Q: What does r²SCAN give for Co2CuGe3 [C2/m]?
A: The largest atomic moment is 0.70 μB, the magnetisation is 0.00 T, the size of the spin polarisation at Fermi level is 0.00 % and the lead of parallel spins over the best other order is -6 meV per magnetic atom.

Task: estimate the r2SCAN+rVV10 result for Sn2Nb2O5 [C2/m] (remark: the magnetic order is undecided).
Answer: largest atomic moment 0.32 μB, magnetisation 0.01 T, size of the spin polarisation at Fermi level 14 % and lead of parallel spins over the best other order 0.0 meV per magnetic atom

Q: What does r2SCAN+U give for YPtCrO5 [Pna21]?
A: The largest atomic moment is 2.38 μB, the magnetisation is 0.00 T and the lead of parallel spins over the best other order is -1 meV per magnetic atom.

Q: What does PBEsol give for Ti7Co3Zn2C7 [P4/mmm] (remark: the magnetic order is undecided)?
A: The largest atomic moment is 1.02 μB, the magnetisation is 0.00 T, the size of the spin polarisation at Fermi level is 0.00 % and the lead of parallel spins over the best other order is -4 meV per magnetic atom.

Task: estimate the r²SCAN result for Sr2LaSi [C2/c] (remark: the magnetic order is undecided).
Answer: largest atomic moment 0.09 μB, magnetisation 0.01 T and size of the spin polarisation at Fermi level 4 %

Q: What does r²SCAN give for Mn2ZnAs2 [Ibam]?
A: The largest atomic moment is 4.01 μB, the magnetisation is 0.00 T and the lead of parallel spins over the best other order is -377 meV per magnetic atom.

Task: estimate the r2SCAN+rVV10 result for Cu2SnO5 [P21/c] (remark: the magnetic order is undecided).
Answer: largest atomic moment 0.12 μB, magnetisation 0.05 T, size of the spin polarisation at Fermi level 8 % and lead of parallel spins over the best other order 2 meV per magnetic atom

Task: estimate the r2SCAN+U result for BaCuFeF6 [P212121] (remark: the magnetic order is undecided).
Answer: largest atomic moment 3.40 μB, magnetisation 0.00 T and lead of parallel spins over the best other order -27 meV per magnetic atom